tetragonal lanthanum nickel borocarbide (I4/mmm) by MACE-MPA-0 (machine-learned potential) -> E_form -0.47 eV atom⁻¹
Hf8B3NO4 (R-3m) by MACE-MPA-0 (machine-learned potential) -> E_form -1.82 eV atom⁻¹